- Sr6Mg19Al4 (F-43m): r2SCAN shear modulus 25 GPa, Young's modulus 59 GPa
- CsLiCa2Re2O10 (P4/nmm), element: O: r2SCAN mean screening shift of O 1s 1.54 eV
- 2H-WS2: vdW-DF3-opt2 magnetic moment 0.0 μB per atom
- Li2TeCl6 (0001) surface (P-31m): r2SCAN+rVV10 ionization energy 7.4 eV
- tetragonal Ni12P5 (132) surface, spin-unpolarized: r2SCAN surface energy 1.6 J/m²
- Cu11Mg2BeInSn5Te20 (I-4): r2SCAN+rVV10 volume 29 Å³ per atom
- Gd7Cu16HfO32 (P1): r2SCAN+U shear modulus 69 GPa, Young's modulus 182 GPa
- Rb2SiBr4 (P21/m): r2SCAN volume 36 Å³ per atom
- LaNiIrGa2 (P4/nmm), (001) surface: RPBE adsorption energy of C by RPBE 2.48 eV
- YTe3 (Cmcm), (010) surface: vdW-DF-cx work function 4.9 eV
- Hf2TiO6 (Pbca): r2SCAN magnetic moment 0.0 μB per atom
- Fe8BeBAs4 (I422): r2SCAN shear modulus 66 GPa, Young's modulus 168 GPa
- GaCH3Te (C2), Zn_Ga: the study of a defect (r2SCAN+rVV10, against HSE06's band edges) defect's formation energy in mid-gap, under the growth that favours it 0.62 eV
- HfNi14Al (P4/mmm), (101) surface: r2SCAN (remark: on the HfNi7 side of (101), N next to Hf, H to Ni) energy of NH3's fragments side by side in r2SCAN -1.59 eV
- NiCr3Ru4(BO3)8 (R-3): r2SCAN density 5.08 g/cm³, cohesive energy 6.01 eV/atom, states at Fermi level 0.321 per eV per atom
- Sc5Ge2S3 (C2/m): r2SCAN density 4.06 g/cm³, energy above competing phases -6 meV/atom, cohesive energy 5.36 eV/atom, states at Fermi level 0.21 per eV per atom
- CsSc13In12Hf5Se36 (P2/m): r2SCAN+rVV10 magnetic moment 0.0 μB per atom
- Sm2ZrS5 (001) surface (Pnma): the study of adsorption in HSE06 (starting from r2SCAN's structures) adsorption energy of CO by HSE06 -0.38 eV
- Y2AlO4Cl (100) surface (Pbcm): r2SCAN+rVV10 semilocal ionisation energy 6.99 eV, semilocal electron affinity 1.91 eV
- Cu29Be3Ge4 (0001) surface (P31m): RPBE adsorption energy of OH by RPBE 0.29 eV, adsorption energy of Cl by RPBE -0.79 eV, adsorption energy of Cl less that of OH by RPBE -1.08 eV
- WZ AlAs, Ge_As: the study of a defect (r2SCAN+rVV10, against HSE06's band edges) defect's formation energy in mid-gap, under the growth that favours it 0.35 eV
- BiTeSe4 (011) surface (P2/m): optB86b-vdW surface energy 0.4 J/m²
- Be9Zn3As4Te6 (041) surface (C222): r2SCAN surface energy 0.5 J/m²
- K2Ba2Te3 (I213): r2SCAN+rVV10 shear modulus 15 GPa, Young's modulus 37 GPa